Simulation summary

## an O vacancy near the interface of amorphous La2O3 on amorphous SiO2, 1.5 Å into the amorphous La2O3 from interface 2, at a site bonded to 4 La
DFT-HSE06 results
remark: one site in one model; a nearby site is lower; a lower state of another sort isn't counted; not converged with the cell's size; a lower structure may be missing; this method missed its lab check
transition level above valence band of amorphous La2O3 (+2/+1): 3.47 eV
transition level below conduction band of amorphous La2O3 (+2/+1): 1.25 eV
transition level above valence band of amorphous SiO2 (+2/+1): 5.61 eV
transition level below conduction band of amorphous SiO2 (+2/+1): 1.86 eV

## amorphous In-Ga-Zn-O (In:Ga:Zn = 1:2:1), O atom (of a hydroxyl; neighbours Ga at 1.89 Å (which has 5 O), Ga at 2.05 Å (5 O); H at 1.001 Å; 1.0 Å from the defect) at interstitial H (charge +1; as a hydroxyl; nearest metals Ga at 2.4 Å, Ga at 2.4 Å, Zn at 2.6 Å, Zn at 2.7 Å and In at 2.8 Å)
LAK on r2SCAN geometries results
remark: such values missed their lab check; a learned potential made the glass
quadrupole coupling C_Q of ¹⁷O: 4.86 MHz
field-gradient asymmetry η: 0.89